First-principles data

- NbIr₃ (110) (Pm3̄m)/MgTe₂ (110) (Pa3̄) interface: r2SCAN+rVV10 with HSE06 band edges (remark: this method failed a lab check: a barrier's change between two metals on one substrate) E_c − E_F at the interface 0.941 eV, E_F − E_v at the interface 0.801 eV